Formula	Space group	System	Functional	Remark	Surface energy [J m-2]
ScPd2Ga	P63/mmc	(10-10) surface, 11.1 Å film	r2SCAN+D3(BJ)	-	2.09
PtVB (0 0 1) surface	Cmcm	10.2-Å-thick slab	r2SCAN	-	2.93
ScPdIn2	C2/m	(110) surface, 9.0 Å film	PBEsol	-	1.13
IrRuTaMg (1 1 0) surface	F-43m	15.4-Å-thick slab	PET-OMAD-S (machine-learned potential)	-	2.34
MoWC2 (1 0 0) surface	Imm2	7.2-Å-thick slab	r2SCAN+rVV10	-	4.17
Zr2Ge (1 0 1) surface	I4/mcm	4.2-Å-thick slab	r2SCAN	-	1.89
BiNbZr2 (1 1 0) surface	P4/mmm	15.5-Å-thick slab	r2SCAN	-	1.28
ZnRhSr (1 0 0) surface	P4/nmm	9.0-Å-thick slab	r2SCAN	-	0.90
Zn5Pd4Zr (1 1 0) surface	P4/mmm	6.5-Å-thick slab	HSE06	doubtful: it includes the strain energy of another functional's geometry	1.30
ZrHfCSi (1 1 0) surface	P4/mmm	5.0-Å-thick slab	HSE06	doubtful: it includes the strain energy of another functional's geometry	1.03
IrSiTe (1 0 0) surface	P21/c	11.5-Å-thick slab	PET-OMat-S+D3(BJ) (machine-learned potential)	-	1.29
K2SCl4Br2	I4/m	(101) surface, 17.0 Å film	r2SCAN	-	0.09
LaTaN2O	Pmc21	(110) surface, 9.9 Å film	r2SCAN+D3(BJ)	-	2.10
Pt2CoRh6 (1 0 0) surface	C2/m	5.4-Å-thick slab	r2SCAN	-	2.58
Hf2ZrCo3	P4/mmm	(110) surface, 4.4 Å film	PBEsol	-	1.72
SnMoTi (1 1 0) surface	I4/mmm	6.7-Å-thick slab	SCAN+rVV10	doubtful: it includes the strain energy of another functional's geometry	1.87
Ag4Pd3 (1 0 0) surface	Immm	5.6-Å-thick slab	PET-OMat-S (machine-learned potential)	-	1.17
RuO2 (1 0 0) surface	C2/m	20.7-Å-thick slab	vdW-DF-cx	doubtful: it includes the strain energy of another functional's geometry	1.40
Pd2LaGeSb (1 1 0) surface	P4/nmm	6.7-Å-thick slab	HSE12	doubtful: it includes the strain energy of another functional's geometry	1.21
ZnAg2Sr (11-20) surface	R-3m	4.5-Å-thick slab	r2SCAN	-	0.72
TiZnO3 (1 1 0) surface	Cmc21	11.8-Å-thick slab	r2SCAN+rVV10	-	1.39
AgW6 (10-10) surface	R-3	10.3-Å-thick slab	optB88-vdW	doubtful: it includes the strain energy of another functional's geometry	2.75
Cd2OSe (1 1 0) surface	Cmc21	7.2-Å-thick slab	r2SCAN	doubtful: the cells may differ in a second way, such as a distortion that only some of them made, so their differences needn't come from the stated change	0.34
Hf3ZrIn3	P63/m	(0001) surface, 12.5 Å film	PBEsol	-	1.41